Simulation summary

According to r²SCAN on HSE06 geometries, Sn on Ga's site next to interstitial F in InGaZnO4 [P2/m] (Ga and Zn ordered in rows, charge +1, spin 1/2, about Cs symmetry, nucleus: In with 6 O at 2.16 to 2.26 Å, 5.15 Å from the atom with the most spin) has a ¹¹⁵In nuclear quadrupole coupling constant of 199 MHz and an atomic spin population (Voronoi partitioning) of -0.001 electrons.
At the r²SCAN on HSE06 geometries level, the complex formed by F on the O site and Mg on the In site in bixbyite indium oxide (charge +1, spin 1/2, on the In site with 6 O at a mean 2.18 Å, about C1 symmetry, nucleus: In with 6 O at 2.13 to 2.30 Å, 4.83 Å from the atom with the most spin) shows a ¹¹⁵In nuclear quadrupole coupling constant of -95.6 MHz and an atomic spin population (Voronoi partitioning) of 0.000 electrons.